Calculated properties

PET-MAD-S 1.6 (machine-learned potential) run on Mg2SnSiAs4 (space group I-4), -1% biaxial strain in the (100) plane finished: energy relative to the unstrained cell = 1.236 meV/atom, mean in-plane stress, positive in tension = -0.791 GPa
MEAM (force field) run on D022 VPt3 (space group I4/mmm), +1.5% biaxial strain in the (100) plane finished: energy relative to the unstrained cell = 6.571 meV/atom, mean in-plane stress, positive in tension = 4.900 GPa
PBEsol run on Ag5FCl4 (space group I4/mmm), +2.4% biaxial strain in the (001) plane, other dimensions held finished: energy relative to the unstrained cell = 5.993 meV/atom, mean in-plane stress, positive in tension = 2.010 GPa
PET-OMAD-S (machine-learned potential) run on WRu4NiAl2 (space group R-3m), +2.4% biaxial strain in the (10-10) plane, other dimensions held finished: energy relative to the unstrained cell = 25.29 meV/atom, mean in-plane stress, positive in tension = 11.97 GPa
PBEsol run on K4Ta3NbO12 (space group Im-3m), -2% biaxial strain in the (111) plane finished: energy relative to the unstrained cell = 11.75 meV/atom, mean in-plane stress, positive in tension = -7.380 GPa
PET-OMat-S (machine-learned potential) run on Sc2TiZnN (space group P4/mmm), -3% uniaxial strain along [001] finished: energy relative to the unstrained cell = 10.45 meV/atom, uniaxial stress, positive in tension = -6.871 GPa
r2SCAN run on Cd6S2Se3Te (space group Cm), -1.6% biaxial strain in the (001) plane finished: energy relative to the unstrained cell = 2.778 meV/atom, mean in-plane stress, positive in tension = -0.983 GPa
MACE-MPA-0 (machine-learned potential) run on In12C2P3N (space group P1), +1.2% biaxial strain in the (001) plane finished: energy relative to the unstrained cell = 0.989 meV/atom, mean in-plane stress, positive in tension = 0.602 GPa